{"formula": "Mn3Cu2Cd3", "sg": "Immm", "xc": "PBEsol+DMFT", "maximum dynamically screened moment of a d shell in the paramagnetic state [μB]": 3.709, "largest instantaneous d-shell moment m_inst [μB]": 3.795}
{"formula": "TiTe", "sg": "P-6m2", "case": "on the lattice of ZrTe", "xc": "PBEsol+DMFT", "maximum dynamically screened moment of a d shell in the paramagnetic state [μB]": 0.250, "largest instantaneous d-shell moment m_inst [μB]": 1.751, "effective mass enhancement": 1.390}
{"formula": "Mo2As2P", "sg": "Imm2", "case": "Imm2 order with 30% unlike pairs", "xc": "PBEsol+DMFT", "maximum dynamically screened moment of a d shell in the paramagnetic state [μB]": 0.051, "largest instantaneous d-shell moment m_inst [μB]": 1.751, "effective mass enhancement": 1.100}
{"formula": "Tl₂MnSiS₄", "sg": "I4̄2m", "case": "fixed Tl₂MnSiSe₄ cell", "xc": "PBEsol+DMFT", "maximum dynamically screened moment of a d shell in the paramagnetic state [μB]": 4.817, "largest instantaneous d-shell moment m_inst [μB]": 4.836}
{"formula": "cobalt aluminum fluoride (CoAlF₆)", "sg": "R3̄", "case": "fixed IrAlF₆ cell", "xc": "PBEsol+DMFT", "maximum dynamically screened moment of a d shell in the paramagnetic state [μB]": 3.823, "largest instantaneous d-shell moment m_inst [μB]": 3.844}
{"formula": "RhNi₅Cu₄ intermetallic", "sg": "P4/mmm", "xc": "PBEsol+DMFT", "maximum dynamically screened moment of a d shell in the paramagnetic state [μB]": 0.310, "largest instantaneous d-shell moment m_inst [μB]": 1.247, "effective mass enhancement": 1.859}
{"formula": "FeCo₄Sn intermetallic", "sg": "C2/m", "xc": "PBEsol+DMFT", "maximum dynamically screened moment of a d shell in the paramagnetic state [μB]": 1.745, "largest instantaneous d-shell moment m_inst [μB]": 2.315, "effective mass enhancement": 2.613}
{"formula": "Co4Rh5Zn", "sg": "P4/mmm", "case": "-1% uniaxial strain along [100]", "xc": "PBEsol+DMFT", "maximum dynamically screened moment of a d shell in the paramagnetic state [μB]": 0.820, "largest instantaneous d-shell moment m_inst [μB]": 1.684, "effective mass enhancement": 1.911}
{"formula": "molybdenum indium oxide (MoInO₄)", "sg": "Cmmm", "xc": "PBEsol+DMFT", "maximum dynamically screened moment of a d shell in the paramagnetic state [μB]": 0.927, "largest instantaneous d-shell moment m_inst [μB]": 1.650}
{"formula": "NiGe2", "sg": "I4/mmm", "xc": "PBEsol+DMFT", "maximum dynamically screened moment of a d shell in the paramagnetic state [μB]": 0.087, "largest instantaneous d-shell moment m_inst [μB]": 0.995, "effective mass enhancement": 1.242}
{"formula": "ordered Sr₀.₅Ca₀.₅RuO₃", "sg": "P4/mmm", "case": "fixed SrCaSn₂O₆ cell", "xc": "PBEsol+DMFT", "maximum dynamically screened moment of a d shell in the paramagnetic state [μB]": 1.281, "largest instantaneous d-shell moment m_inst [μB]": 1.881, "effective mass enhancement": 2.695}
{"formula": "MoFe₂Pt intermetallic", "sg": "I4̄m2", "xc": "PBEsol+DMFT", "maximum dynamically screened moment of a d shell in the paramagnetic state [μB]": 1.361, "largest instantaneous d-shell moment m_inst [μB]": 2.175, "effective mass enhancement": 2.498}